| Compound | Space group | System | Method | Remark | Result |
|---|---|---|---|---|---|
| bare Ru(0001) slab | - | reaction Ru(EtCp)(NC4H4) → C11H12NRu* + H* (by C-H scission; Ru(EtCp)(NC4H4) = (ethylcyclopentadienyl)(pyrrolyl)ruthenium) at a full inhibitor layer of acetic acid (bound by AcOH → C2H3O2* + ½ H2; 7.6 per nm²), less one molecule per cell,, 1.57 nm² cell | rev-vdW-DF2//r²SCAN+rVV10 | not checked against measurements; the top may be a constrained point on the way into the layer | saddle-point energy relative to the isolated reactants 1.40 eV; activation energy E_a referenced to the adsorbed state 1.92 eV; ΔE_TS, inhibited minus uninhibited surface, each at its best site 4.47 eV |
| amorphous In-Ga-Zn-O (In:Ga:Zn = 1:1:4) | - | Zn atom (bonded to 4 O at 1.94 to 2.02 Å), defect-free, quenched sample 1 | r²SCAN | such values missed their lab check; a learned potential made the glass | C_Q(⁶⁷Zn) 23.1 MHz; η_Q 0.79 |
| α-cristobalite SiO2(101) with 4.9 single silanols per nm² | - | band of the Si-O stretch of OH bonded to Si (mixed with the motion of the slab's own bonds; the higher in wavenumber of 2 such; one mode per cell) at the reacting site after the step O-H* + HfCp(NMe2)3 → O-Hf(C5H5)(NMe2)2* + HNMe2, 1.6 nm² cell | GGA-PBEsol | such values missed their lab check in r2SCAN+rVV10; the product may have lower forms | ν̃_harm 981 1/cm |
| Cl-covered InP(110) at a coverage of 12.2 Cl atoms/nm², starting from the clean surface | - | removal of one surface atom as InCl3(g), 1.47 nm² cell | r²SCAN+rVV10 | not checked against measurements; a rebuilt layer, which a real surface needn't reach; an upper bound | lowest-energy removal cost among the sites examined, any ligands taken off the surface 1.88 eV |
| RuCl4 + O⁺ + 2e⁻ channel in the electron ionization of gas-phase RuOCl4 | - | - | r²SCAN-D4//ωB97X-D3(BJ) | not checked against measurements; a ground state's spin is unsure | thermodynamic energy threshold E_thr at 0 K 17.33 eV |
| gas-phase reaction Ta(NEt2)5 + H2S → Ta(NEt2)4(SH) + HNEt2 | - | - | r²SCAN-D4//PBE0-D3(BJ) | not checked against measurements | molar enthalpy of reaction, Δ_rH_m, at 298 K -55.2 kJ/mol |
| CO adsorbed on silicon (100)-(2×1) terminated with one F per dimer atom | - | coverage 0.85 per nm², reacted: its C on 2 Si, inserted into a surface bond, and in the surface 1 Si-Si bond opened | r²SCAN+rVV10 | not checked against measurements; other products may be lower | reactive adsorption energy E_ads vs. gas-phase adsorbate (more negative = stronger binding) -0.45 eV |
| amorphous InGaZnO4 (a-InGaZnO4) | - | O atom (bonded to 3 In and 1 Zn; 3.98 Å from the defect) at interstitial H (charge +1; as a hydroxyl; nearest metals Ga at 2.5 Å, Ga at 2.6 Å, In at 2.6 Å, Ga at 2.9 Å and Zn at 3.1 Å) | r²SCAN | such values missed their lab check; a learned potential made the glass | ¹⁷O C_Q -2.04 MHz; η_Q 0.37 |
| Ruddlesden-Popper Sr3Hf2O7 | - | (001) film at 0% biaxial strain, space group Cmc21, the ideal Ruddlesden-Popper cell's axes a ≤ b | PBEsol on r²SCAN+rVV10 geometries | not checked against measurements | avg. O Born effective charge (BEC, aa component) -2.65 e; average O Born charge Z* parallel to b -2.65 e; average c-axis Born charge of oxygen -2.61 e |
| α-alumina | R-3c, rhombohedral | arsenic substituting for oxygen, charge +5, As relaxed off the site, like an interstitial beside a vacancy, no free-carrier scattering, 1e20 defects/cm³ | r²SCAN + T-matrix and Boltzmann transport | this method missed its lab check on dopants that give free carriers; the defect's scattering is probably a little low | mode-averaged phonon-defect scattering rate at 2 THz with only the interatomic force constants (IFCs) perturbed 6.7 ns⁻¹; mode-averaged phonon-defect scattering rate at 3 THz with only the interatomic force constants (IFCs) perturbed 240 ns⁻¹; mode-averaged phonon-defect scattering rate at 4 THz with only the interatomic force constants (IFCs) perturbed 150 ns⁻¹; mode-averaged phonon-defect scattering rate at 6 THz with only the interatomic force constants (IFCs) perturbed 380 ns⁻¹; mode-averaged phonon-defect scattering rate at 8 THz with only the interatomic force constants (IFCs) perturbed 340 ns⁻¹; mode-averaged phonon-defect scattering rate at 12 THz with only the interatomic force constants (IFCs) perturbed 310 ns⁻¹ |
| Ti(NH)F* dissociation to TiNF* + H* on the TiN(100) surface exposing both N and Ti | - | - | optB88-vdW//rev-vdW-DF2 | this method puts whole depositions too far uphill | ΔE of reaction with adsorbates at infinite separation 0.94 eV |
| reaction HCN* → CH* + N* on Si-terminated ZrSi2(021) (axes c < a < b) | - | - | harmonic transition-state theory on optB88-vdW//rev-vdW-DF2 | the same calculation in rev-vdW-DF2 missed its lab check on barriers | base-10 logarithm of the forward reaction rate constant in s⁻¹ at 200 °C 1.1; base-10 logarithm of the forward reaction rate constant in s⁻¹ at 300 °C 3.3; base-10 logarithm of the forward reaction rate constant in s⁻¹ at 400 °C 4.8; 300 °C reverse rate constant per site at unit coverages, log10(k/s⁻¹) -6.9; log10 of the fraction of gas-phase collisions with the surface that lead to reaction at 300 °C 0.0 |
| unsupported 12-cation-layer HfO2 (100) slab cleaved from the antipolar Pbca phase | - | indexed on a 10.0 × 5.2 × 5.0 Å cell, bare | r²SCAN+rVV10 | this method missed its lab check | cation interlayer relaxation Δd_1,2 vs. bulk (counted from the surface inward, top and bottom averaged) -2.3 %; cation interlayer relaxation Δd_2,3 vs. bulk (counted from the surface inward, top and bottom averaged) 0.1 %; cation interlayer relaxation Δd_3,4 vs. bulk (counted from the surface inward, top and bottom averaged) -0.2 %; cation interlayer relaxation Δd_4,5 vs. bulk (counted from the surface inward, top and bottom averaged) 0.0 %; cation interlayer relaxation Δd_5,6 vs. bulk (counted from the surface inward, top and bottom averaged) -0.1 %; cation interlayer relaxation Δd_6,7 vs. bulk (counted from the surface inward, top and bottom averaged) 0.0 % |
| free-standing wz-AlN(10-10) (bulk space group P6_3mc, thickness of 6 cation layers) | - | in-plane lattice relaxed, with areas as cut, bare | HSE06 on r²SCAN+rVV10 geometries | this method missed its lab check; the k-mesh can miss a band edge | ionisation potential from the bulk valence band maximum averaged over the two faces 6.70 eV |
| the reaction N2* → 2 N* on Mo(321) | - | - | harmonic transition-state theory on rev-vdW-DF2 | this method missed its lab check on barriers | base-10 logarithm of the forward reaction rate constant in s⁻¹ at 200 °C 11.0; base-10 logarithm of the forward reaction rate constant in s⁻¹ at 300 °C 11.4; base-10 logarithm of the forward reaction rate constant in s⁻¹ at 400 °C 11.7; 300 °C reverse rate constant per site at unit coverages, log10(k/s⁻¹) -2.0; log10 of the fraction of gas-phase collisions with the surface that lead to reaction at 300 °C 0.0 |
| gaseous AlS | - | name: aluminium monosulfide | ωB97X-D3(BJ) | - | q_Hirshfeld(Al) 0.40 e; q_Hirshfeld(S) -0.40 e; spin population (Hirshfeld) of the aluminum atom 0.69; spin population (Hirshfeld) of the sulfur atom 0.31 |